Computed values

Task: estimate the RPBE result for Au₂Ca [Imma, orthorhombic] (remark: not checked against measurements).
Answer: product ρλ of resistivity and mean free path (constant mean free path, along a) 13.1 ×10⁻¹⁶ Ω m², product ρλ of resistivity and mean free path (constant mean free path, along b) 23.2 ×10⁻¹⁶ Ω m², product ρλ of resistivity and mean free path (constant mean free path, along c) 15.0 ×10⁻¹⁶ Ω m² and product ρλ of resistivity and mean free path (constant mean free path, averaged over directions) 16.1 ×10⁻¹⁶ Ω m²

Q: What does B3LYP-D4/C-PCM give for the second saddle point on the aqueous H₂O₂ oxidation pathway of the Si-Si bond of SiH(SiH₃)₂-SiH₃, a silicon cluster model (1 further explicit water, etchant at 1 mol/L, multistep oxidation; at this point: Si-O forms, Si-Si breaks and O-O breaks)?
A: The Si-Si distance (bond to the leaving group) is 2.392 Å, the magnitude of the imaginary frequency is 165 cm-1, the Si-O distance (forming bond) is 2.718 Å and the angle between the forming bond and the bond to the leaving group is 44 degrees.